Task: estimate the DFT-PBE result for GeHfSn4N8 (space group Pm) (remark: doubtful: the cell and its end members may not have kept one structure).
Answer: formation energy referenced to the Pm phases of GeSn5N8 and GeHf5N8 12.91 meV/atom

Q: What does DFT-PBE give for GeHf3Sn2N8 (space group Pm) (remark: doubtful: the cell and its end members may not have kept one structure)?
A: The formation energy referenced to the Pm phases of GeSn5N8 and GeHf5N8 is 11.26 meV/atom.